Simulation summary

According to optB86b-vdW on r²SCAN geometries, Mn solute in Al3Ni2 in P-3m1 (Δμi ≤ 0 and vacancy E_f ≥ 0 as the only bounds on the rich limits, no limits from other compounds) (remark: the same calculation in r2SCAN missed its lab check; this route is in doubt) has an equilibrium activation energy Q for diffusion via Ni vacancies in the Ni-rich limit, measured from its lowest-energy site of 5.52 eV, an equilibrium activation energy for diffusion by the Al vacancy mechanism, relative to its most stable site (Ni-rich limit) of 2.59 eV, an equilibrium activation energy for diffusion by the Ni vacancy mechanism, relative to its most stable site (Al-rich limit) of 2.64 eV and an equilibrium activation energy Q for diffusion via Al vacancies in the Al-rich limit, measured from its lowest-energy site of 4.85 eV.

At the HSE06 ΔSCF on r²SCAN geometries level, the nearest metal to an H on metal at interstitial H (charge -1) in a-InGaZnO (In:Ga:Zn = 2:1:1) (remark: not checked against measurements; a learned potential made the glass; without the cell's charged background, about 0.2 eV higher per unit of positive charge; some sites aren't minima in HSE06; some sites include a lasting rearrangement of the glass; most sites probably have a lower form) shows an average In 3d binding energy shift for 14 sites occupied by In, with respect to the In average in the defect-free film of -0.21 eV, an In 3d BE shift vs. the defect-free film's In mean (lowest of 14 In sites) of -0.57 eV, an Eb(In 3d, highest of 14 In sites) − Eb(In 3d, defect-free film mean) of 0.28 eV, an average In 3d binding energy of the 3 sites bonded to 4 O and 1 H minus the average for In in the defect-free film of -0.33 eV and an average In 3d binding energy of the 10 sites bonded to 5 O and 1 H minus the average for In in the defect-free film of -0.21 eV.

According to r²SCAN on HSE06 geometries, N substituting for O paired with Y substituting for Ti (N_O–Y_Ti) in anatase O2Ti (charge +1, spin 1/2, about Cs symmetry, nucleus: O with 3 Ti at 1.91 to 1.99 Å, 2.7 Å from the atom with the most spin, mean of 2 alike) (remark: the sign means little, as η is near 1) has a CQ(¹⁷O) of -0.77 MHz.

According to PBEsol on HSE06 geometries, Al on Hf's site next to Y on Hf's site in HfZrO4 in Pc (polar orthorhombic phase, Hf and Zr in alternate (001) planes, charge -1, spin 1/2, about C1 symmetry, nucleus: Zr with 7 O at 2.06 to 2.33 Å, 3.62 Å from the atom with the most spin) (remark: this charge is never the stable one; the isotropic part is numerically unsure by about 3 MHz; the isotropic part lacks core polarization) has an isotropic ⁹¹Zr HFCC of 2.64 MHz.

At the TASK on r²SCAN geometries level, F-doped α-Ga2O3 (R-3c) with 2.08% of the O sites substituted (1.3×10²¹ cm⁻³) (periodic neutral impurities, r2SCAN lattice of the undoped host, spin-orbit coupling neglected) (remark: not checked against measurements) shows a shift of the valence band maximum on doping, referenced to the host atomic cores of -0.043 eV, a band-unfolding weight of the VBM state of 95 %, a fluorine character of the valence band edge of 0.1 %, a CBM energy of the doped crystal relative to the pristine CBM, after alignment at the host cores of -0.119 eV, a spectral weight retained by the conduction band edge of 99 % and a F contribution to the conduction band minimum of 0.5 %.

According to PBEsol ΔSCF on r²SCAN+rVV10 geometries, a C atom (in C12H28HfO4; bonded to 3 H and C; one of 8 alike) of reacted Hf(OiPr)4 (split into C9H21HfO3 (on O) and C3H7O (on Si)) on amorphous SiO2 bearing 4.1 OH groups per square nanometer (adsorption density 0.34 nm⁻²) (remark: its lab check passed, but had no case like this; one small patch, and a learned potential made the glass; the surface is metastable, as it has a lower form; other products may be lower) has a C 1s core-level binding energy (CLBE, from the surface's pre-adsorption vacuum level, aligned to one measured peak) of 290.05 eV.

According to PBEsol on HSE06 geometries, Y substituting for Zr paired with an O vacancy defect (Y_Zr–Vac_O) in monoclinic O2Zr (charge 0, spin 1/2, on the O site with 3 Zr at a mean 2.09 Å, about C1 symmetry, nucleus: Zr with 6 O at 2.04 to 2.26 Å, with the most spin) (remark: hardly checked against measurements for such a metal; the orbital term is left out, and may be large; the isotropic part lacks core polarization) has a Zr-91 spin-dipolar hyperfine constant A_dip (A∥ = A_iso + 2A_dip) of -15.0 MHz.

According to DD-RSH-CAM, Te on P's site in In4AsP3 in P-43m (an ordered alloy) has a Te–In nearest-neighbour bond length for charge +1 of 2.84 Å and a magnitude of the Te displacement from its lattice site for defect charge +1 of 0.01 Å.

At the transition-state theory on HSE06-D3(BJ)//r²SCAN+rVV10 with a ωB97M-V cluster correction level, the etch step (*Ge)SiHCl2 → *GeH + SiCl2(g) (SiCl2 leaving) on H-covered Ge(111) with one adatom bound to each topmost Ge (1.25 nm² supercell) (remark: r2SCAN+rVV10 missed its lab check on barriers) shows a log10 rate constant for passage through the transition state (s⁻¹, T = 25 °C) of -23.7, a log10 rate constant for passage through the transition state (s⁻¹, T = 250 °C) of -7.9 and a log10 rate constant for passage through the transition state (s⁻¹, T = 600 °C) of 0.6.

At the DFT-HSE06 level, N on Si's site next to Zn on Si's site in diamond cubic Si in Fd-3m (net spin 1 μB at charge 0 and 0 μB at charge -1) (remark: such values missed their lab check) shows an effective phonon energy ħΩ in charge state 0, along the 0/-1 configuration coordinate of 12 meV, a relaxation energy in charge state -1, from the equilibrium geometry of charge state 0 of 0.20 eV, a dimensionless Huang–Rhys coupling constant S for the defect relaxing in charge state -1 from its charge 0 geometry of 14, an effective phonon energy ħΩ in charge state -1, along the 0/-1 configuration coordinate of 14 meV and a FWHM at 0 K of the luminescence from electron capture by a centre of charge 0 of 0.12 eV.

At the r²SCAN+rVV10 level, HfO2 with the monoclinic P21/c structure and dual cation substitution by Sr (3.12%) and W (3.12%) (σ = 0, single SQS configuration, Hf30SrWO64) shows a monoclinic β angle of 99.1 ° and a cell volume normalized per cation site of 34.41 Å3.

At the BEEF-vdW on rev-vdW-DF2 geometries level, an ordered monolayer of the thiol C7H8S (R-SH → RS* + ½ H2, R = benzyl) on pristine (111) facet of Ag (remark: not checked against measurements; without the metal adatoms that real thiolates bind; a small difference, which magnifies errors) shows a reaction energy per additional molecule as coverage goes from 3.47 to 3.97 nm⁻² (negative if favourable) of -2.1 eV and a reaction energy per additional molecule as coverage goes from 3.97 to 4.63 nm⁻² (negative if favourable) of -0.6 eV.

According to r²SCAN+rVV10 on rev-vdW-DF2 geometries, an ordered monolayer of the thiol C6HF5S (R-SH → RS* + ½ H2, R = pentafluorophenyl) on pristine (110) facet of Ta (remark: this kind of calculation missed its lab check; at one density or more, a packing with broken molecules is lower, so the layer may not last; at one density or more, a ring has leant over, and binds through its carbons) has a grafting density giving the lowest per-molecule energy (of 3.26, 3.72 and 4.35) of 3.26 molecules/nm².

At the ωB97M-V/C-PCM//B3LYP-D4 level, the aqueous cleavage of the Si-Si bond of SiH2(OH)-SiH3 (a cluster model of silicon) by acid hydrolysis with H3O⁺ (3 further explicit waters, etchant at 1 mol/L, direct path with no adduct) (remark: this method missed its lab check; probably too high, as the hydronium must stay beside the bond) shows a Gibbs free energy barrier at 25 °C (largest rise from the reactants or any preceding minimum) of 170.6 kJ mol⁻¹ and a log10 of the Eyring rate constant per bond (s⁻¹) at 25 °C and 1 M etchant of -17.1.

According to rev-vdW-DF2//r²SCAN+rVV10, the reaction OH* + AcOH → OAc* + H2O (surface group's replacement) on hydroxylated hexagonal La2O3(0001), with 10.0 OH per nm² (1.20 nm² cell) (remark: not checked against measurements) has a reaction energy from separated reactants to separated products, best site found of -0.85 eV.

At the r²SCAN on r²SCAN+rVV10 geometries level, a surface Si atom (bonded to Si and 2 Ge, and to N of the adsorbate; 1.9 Å below the adsorbate-free surface's top heavy atom) beside reacted Hf(NMe2)4 (turned into C8H24ClHfN4 (with Cl from the slab, on Si)) on Si0.5Ge0.5(100)-(2×1), with one Cl on each dimer atom (coverage 0.82 per nm²) (remark: one random arrangement of the alloy; other products may be lower; less sure, as electrons probably drifted into a level that the hole pulls down) shows a Q_Bader of Si (final state, incl. core-hole charge) of 0.09 e.

At the r²SCAN+rVV10 level, a surface N atom (bonded to 2 H and Si, and to Cr of the adsorbate; donating an H bond to N; level with the adsorbate-free surface's top heavy atom) beside the adsorbed product of the step Cr(CO)6 → Cr(CO)5* + CO on β-Si3N4(0001) termination carrying 6.0 NH2 + 6.0 NH per nm² (adsorption density 0.67 nm⁻²) (remark: the product may have lower forms) shows a smallest bonded N–H distance of 1.02 Å, a longest N–H bond length of 1.03 Å, a N–Si bond length of 1.77 Å, a distance from surface N to the bonded Cr atom of the adsorbate of 2.23 Å and a H···acceptor distance of the hydrogen bond donated to N of 1.97 Å.

According to PW6B95-D3(BJ)//ωB97X-D3(BJ), the gas-phase formation of SiBr(OCH3)3 and CH3OH from Si(OCH3)4 and HBr by protonolysis has a ΔH of reaction at 298 K of 13.6 kJ mol⁻¹.

According to HSE06 on r²SCAN geometries, an In atom (bonded to 5 O and 1 H; to 6 O without the defect; 2.25 Å from the defect) at an O vacancy holding two H (charge 0; as two H on metals; the missing O was bonded to 4 In; nearest metals In at 2.1 Å, In at 2.2 Å, In at 2.5 Å, In at 2.5 Å and Ga at 3.6 Å) in amorphous In-Ga-Zn oxide (In:Ga:Zn = 3:1:2) (remark: such values missed their lab check, which had only other elements; a learned potential made the glass; the sign means little, as η is near 1) has a ¹¹⁵In NMR quadrupolar coupling parameter C_Q of -166 MHz.

According to DFT-r2SCAN, an O atom (bonded to 1 In and 2 Ga; 3.51 Å from the defect) at interstitial H (charge +1; as a hydroxyl; nearest metals In at 2.7 Å, In at 2.7 Å, In at 2.8 Å, Ga at 3.0 Å and Ga at 3.4 Å) in amorphous oxide of In and Ga in the atomic ratio 1:1 (remark: such values missed their lab check; a learned potential made the glass; the sign means little, as η is near 1) has a ¹⁷O quadrupolar coupling constant C_Q of 4.25 MHz and an asymmetry ηQ of the quadrupole coupling tensor of 0.98.

At the r²SCAN+rVV10 level, the removal of one surface atom as SiS(g) on initially clean NiSi(010) (Pnma setting, b the shortest axis) after adsorption of 10.6 S/nm² (surface unit cell of 1.13 nm²) (remark: not checked against measurements; a rebuilt layer, which a real surface needn't reach; an upper bound; the starting surface has a lower form) shows an E_rem, lowest value among the sites found, any ligands sourced from the surface of 3.34 eV.

According to optB88-vdW on rev-vdW-DF2 geometries, an ordered monolayer of the thiol C12H10S (R-SH → RS* + ½ H2, R = biphenyl-4-yl) on pristine (111) facet of Al (4.84 molecules/nm², 2 per cell) (remark: not checked against measurements; a thicker slab binds a little more weakly) has an energy of reaction per attached molecule starting from the unfunctionalised substrate and the gas (negative if downhill) of -1.94 eV.

At the RPBE level, W-Si divacancy in WSi2 in I4/mmm (remark: the same calculation in r2SCAN missed its lab check on diffusion in compounds; uses lower magnetic states in which it wasn't relaxed; may not be converged with the cell's size) shows an effective E_f of the defect in stoichiometric material at 300 °C of 3.12 eV.

According to harmonic transition-state theory on rev-vdW-DF2, the reaction Ir(Me-amd)(CO)2* → Ir(CO)2* + Me-amd* on Ir(111) precovered with 15.5 Zn per nm² (1.61 nm² cell, Me-amd: N,N'-dimethylacetamidinate) (remark: this method missed its lab check on clean surfaces' barriers; DFT didn't follow the whole path; may be too fast, as any rise to the separated fragments isn't counted) has a log10 of the forward rate constant in s⁻¹ at 200 °C of 8.6, a log10 of the forward rate constant in s⁻¹ at 300 °C of 9.3, a log10 of the forward rate constant in s⁻¹ at 400 °C of 9.8 and a log10 of the reactive uptake coefficient per gas-surface collision at T = 300 °C of -0.1.

According to DD-r²SCAN, Sb substituting for Ga (Sb_Ga) in AsGa (M_tot = 1 μ_B at q = +1, M_tot = 0 μ_B at q = 0) (remark: such barriers missed their lab check, and real ones can be far lower) has a height of the crossing point above the initial-state minimum in the configuration coordinate diagram, electron capture at q = +1 of 0.03 eV, a Marcus activation energy for electron capture by the defect in charge state +1 of 0.02 eV, a classical thermal barrier for hole capture from the 1D configuration-coordinate model, starting charge state 0 of 1.57 eV and a Marcus barrier height for hole trapping at the defect with charge 0 of 1.72 eV.

At the DFT-r2SCAN level, an O atom (bonded to 1 In, 1 Ga and 2 Zn; 2.72 Å from the defect) at an O vacancy (charge 0; the missing O was bonded to 1 In, 1 Ga and 2 Zn; nearest metals Ga at 1.4 Å, Zn at 1.6 Å, Zn at 1.7 Å, In at 2.7 Å and Zn at 3.3 Å) in a-InGaZnO (In:Ga:Zn = 5:1:6) (remark: not checked against measurements; a learned potential made the glass; with the core hole its sign may differ) shows an initial-state oxygen 1s core-electron binding energy minus its mean value in the film without defects of 0.57 eV and a defect-induced initial-state shift in the O 1s binding energy of the same atom of -0.01 eV.

At the PBE0-D3(BJ)//ωB97X-D3(BJ) level, the gas-phase abstraction TiCpCl3 + GeH3 → TiCpCl2 + GeH3Cl (remark: the same calculation in ωB97M-V missed its lab check on activation energies) shows an activation enthalpy at 298 K relative to the separated reactants on the doublet surface of -9.1 kJ mol⁻¹.

According to ωB97M-V/SMD//B3LYP-D4 with no outer waters, [Y(C5H7O2)(OH)(H2O)5]+ in water (square antiprismatic, singlet, ligand bound by 2 carbonyl O; ligand, in any protonation state: acetylacetonate) has a lowest Wiberg bond order from Y to the ligand's carbonyl O of 0.37, a highest Wiberg bond order from Y to the ligand's carbonyl O of 0.40, a WBI of the Y–O(hydroxide) bond of 0.63, a min. Y–O(aqua) Wiberg bond order (WBO) of 0.25 and a largest Y–O(water) Wiberg bond index of 0.28.

At the r²SCAN+rVV10 level, trisilylamine adsorbed on bare wurtzite ZnO(10-10) (coverage 0.75 per nm², reacted: split into Si3NH7 (on O) and 2 × H (on Zn), 2 Si-H bonds opened) (remark: not checked against measurements; other products may be lower) shows a ΔE_ads, reactive, from the gas phase (exothermic < 0) of -3.57 eV.

According to PBEsol + Landauer transport, the Σ7 (321)[-111] symmetric tilt grain boundary in rock-salt HfN (remark: the same calculation in r2SCAN missed its lab check on pure metals' clean boundaries) has a specific resistance of 1.51 fΩ m², a ⟨R⟩, average electron reflection probability of 63.7 % and a Landauer conductance per unit area of 0.4221 ×10¹⁵ S/m².

According to DFT-PBEsol, a (111) superlattice composed of the perovskites CaTiO3 and CaHfO3 (2:2 layering, zero stress, Pc, pc axes labelled a ≤ b ≤ c) (remark: the same calculation in r2SCAN+rVV10 missed its lab check) has a frequency of the a-polarised soft phonon of 90 cm-1, a b-axis soft-mode frequency of 114 cm-1, a soft-mode frequency along the c axis of 114 cm-1, a fraction of the a-axis ionic permittivity due to the soft mode of 0.16, a fractional soft-mode contribution to ε_ion along b of 0.23 and a soft-mode fraction of the ionic dielectric constant along c of 0.23.

At the r²SCAN+rVV10 level, the reaction 1/2 Cl2(g) → Cl(surface) on Pd(100) surface carrying 0.8 adsorbed chlorine atoms per nm², with no termination before adsorption (surface unit cell of 1.21 nm²) (remark: this method missed its lab check; its electronic state is in doubt; r2SCAN+rVV10's magnetism here may be an artefact) shows a mean differential reaction energy over the range from zero to this coverage of -2.41 eV.